VSnS₄ (space group P2/m), biaxial ε_∥ = +1.5%, (100) plane by LDA => electronic density of states near the Fermi level (within about 0.2 eV) 0.485 states/eV per atom, electron spin polarization in an energy window around E_F 47.42 %, largest local magnetic moment (spin contribution) 0.870 Bohr magnetons
Re₂Si (space group P6₃/mmc) by LDA => electronic density of states near the Fermi level (within about 0.2 eV) 0.959 states/eV per atom
Ta2Nb3N5 (space group C2/m), at 8 GPa by r²SCAN => electronic density of states near the Fermi level (within about 0.2 eV) 0.332 states/eV per atom
face-centered cubic Ag by GGA-PBEsol => electronic density of states near the Fermi level (within about 0.2 eV) 0.262 states/eV per atom, mean magnitude of the group velocity on the Fermi surface 14.22 10⁵ m/s
Ag₆AlAs (space group Pmm2) by LDA => electronic density of states near the Fermi level (within about 0.2 eV) 0.251 states/eV per atom
CdCu3S4 (space group P3m1) by GGA-PBEsol => electronic density of states near the Fermi level (within about 0.2 eV) 0.666 states/eV per atom
Ta4NbC5 (space group R-3m) by AM05 => electronic density of states near the Fermi level (within about 0.2 eV) 0.339 states/eV per atom
B2 PtTi (space group Pm-3m) by GGA-PBEsol => electronic density of states near the Fermi level (within about 0.2 eV) 1.385 states/eV per atom, mean magnitude of the group velocity on the Fermi surface 4.000 10⁵ m/s
VReSe4 (space group P-6m2) by rev-vdW-DF2 => electronic density of states near the Fermi level (within about 0.2 eV) 0.763 states/eV per atom, electron spin polarization in an energy window around E_F -7.41 %, largest local magnetic moment (spin contribution) 0.544 Bohr magnetons
Tc₂Al (space group I4/mmm), -1.5% uniaxial strain parallel to [001] by r²SCAN => electronic density of states near the Fermi level (within about 0.2 eV) 0.537 states/eV per atom, mean magnitude of the group velocity on the Fermi surface 4.449 10⁵ m/s, strain energy 1.723 meV per atom, σ (uniaxial, tension positive) -2.569 GPa
SnSi₃ (space group Pmma), +3% uniaxial strain parallel to [010] by WC (remark: doubtful: the k-mesh, or the interpolation on it, may be too coarse) => electronic density of states near the Fermi level (within about 0.2 eV) 0.171 states/eV per atom
CdCoO₂ (space group P4̄m2) by GGA-PBE (remark: not the ground state) => electronic density of states near the Fermi level (within about 0.2 eV) 0.473 states/eV per atom, mean magnitude of the group velocity on the Fermi surface 1.480 10⁵ m/s, electron spin polarization in an energy window around E_F -91.19 %, Hill shear modulus 14.53 GPa, Hill-averaged Young's modulus 41.82 GPa, second-order elastic constant C11 165.9 GPa
Zr₂FeBiTe₂ (space group P4̄m2) by GGA-PBEsol => electronic density of states near the Fermi level (within about 0.2 eV) 0.826 states/eV per atom, electron spin polarization in an energy window around E_F -17.25 %, largest local magnetic moment (spin contribution) 2.432 Bohr magnetons
NiAuSn₈ (space group C222), biaxial ε_∥ = -2.4%, (100) plane by GGA-PBEsol => electronic density of states near the Fermi level (within about 0.2 eV) 0.380 states/eV per atom, strain energy 10.93 meV per atom, half-trace of the in-plane stress tensor (compression negative) -3.139 GPa
Au₂Ge₂Te₅ (space group P3̄m1) by LDA (VWN) (remark: doubtful) => electronic density of states near the Fermi level (within about 0.2 eV) 0.418 states/eV per atom
MoTa₂ (space group P3̄m1), with the lattice vectors of NbTa₂ by LDA => electronic density of states near the Fermi level (within about 0.2 eV) 1.004 states/eV per atom